Crystal; System; Functional; Remark; Result
bare Mo(110) surface; "band of the skeletal bend at Si bonded to three F and Mo (mixed with the Mo-F stretch of F bonded to Mo and Si; the lower in wavenumber of 2 such; one mode per cell) at the reacting site before the step F* + SiF3* → SiF4 (earlier: SiF4 dissociates at its bond to F), slab model with a cell area of 1.1 nm²"; r²SCAN+rVV10; such values missed their lab check in r2SCAN+rVV10; harmonic frequency 312 cm⁻¹
low-cristobalite SiO2(101) (single-silanol coverage: 4.9 nm⁻²); "band of the antisymmetric B-Cl stretch of Cl bonded to B (mixed with the skeletal bend at B bonded to two Cl and O; one mode per cell) at the reacting site after the step O-H* + BCl3 → O-BCl2* + HCl, slab model with a cell area of 1.6 nm²"; rev-vdW-DF2; "such values missed their lab check in r2SCAN+rVV10; the product may have lower forms"; harmonic frequency 906 cm⁻¹
aminated monoclinic HfO2(001) with 3.8 bridging NH2 and 3.8 bridging OH per nm²; band of the rock of NH2 bonded to two Hf (2 modes per cell) at the reacting site after the step N-H* + HfCl4 → N-HfCl3* + HCl, slab model with a cell area of 1.1 nm²; r²SCAN+rVV10; "such values missed their lab check in r2SCAN+rVV10; the product may have lower forms; less sure, as it couples to atoms that were held"; "harmonic band position averaged over modes with intensities as weights 580 cm⁻¹; harmonic frequency ω of the deuterated analog (D for H) 464 cm⁻¹"
otherwise H-covered Si(111); band of the bend of SiH bonded to three Si (4 modes per cell) beside the reacting site before the step SiH2Cl2(g) → SiHCl2* + H* (at two neighbouring top atoms (bare Si and bare Si)), 1.2 nm² cell; GGA-PBEsol; -; harmonic band position averaged over modes with intensities as weights 591 cm⁻¹
gallium mononitride; Sc_{Ga}-Be_{i} associate, charge +2, Cs symmetry, local vibrational mode: the highest of 7, mainly a stretch of N-Be; PBEsol at r²SCAN's lattice; -; harmonic vibrational frequency 895 cm⁻¹
bare InAs(110); "band of the Hf-Cl stretch of Cl bonded to Hf (the lower in wavenumber of 2 such; one mode per cell) at the reacting site after the step HfCl4 → HfCl3* + Cl*, 1.6 nm² cell"; GGA-PBEsol; the product may have lower forms; harmonic frequency 352 cm⁻¹
β-phase Si3N4 (0001) surface with areal densities of 6.0 NH2/nm² and 6.0 NH/nm²; "band of the Si-N stretch of NH2 bonded to Si (mixed with the motion of the slab's own bonds; rock of NH2 bonded to Si; 5 modes per cell) at the reacting site after the step N-H* + HfI4 → N-HfI3* + HI, slab model with a cell area of 1.5 nm²"; GGA-PBEsol; "such values missed their lab check in r2SCAN+rVV10; the product may have lower forms"; harmonic band position averaged over modes with intensities as weights 835 cm⁻¹
tetragonal germanium oxide; Si_{Ge}-H_{i} associate, charge +1, Cs symmetry, local vibrational mode: the 2nd highest of 4, a bend or wag of H across its bond to O; HSE06 at r²SCAN's lattice; -; harmonic vibrational frequency 1245 cm⁻¹
bare Ru(0001) surface; loss peak (mostly the symmetric C-H stretch of CH3 bonded to Al) in the infrared difference spectrum (after less before, reacting groups only, field normal to the surface, 20 cm-1 line width) of the step AlMe2* → AlMe* + Me* (earlier: AlMe3 monomer dissociates at its bond to Me), slab model with a cell area of 1.0 nm²; r²SCAN+rVV10; "such values missed their lab check in r2SCAN+rVV10; one Me had left the Al atom beforehand, which the equation doesn't show; other bonds also changed, which the equation doesn't show; the product may have lower forms"; harmonic frequency 3003 cm⁻¹
bare Ir(111); band of the antisymmetric Mo-O stretch of O bonded to Ir and Mo (one mode per cell) at the reacting site after the step MoO2Cl2 → MoO2Cl* + Cl*, 1.0 nm² cell; GGA-PBEsol; "such values missed their lab check in r2SCAN+rVV10; the product may have lower forms"; harmonic frequency 771 cm⁻¹
diamond (carbon); Sn_{C}-C_{i} associate, charge -2, Cs symmetry, local vibrational mode: the 2nd highest of 6 found about its light atoms; PBEsol at r²SCAN's lattice; the defect has a further local mode, which wasn't calculated; harmonic vibrational frequency 1636 cm⁻¹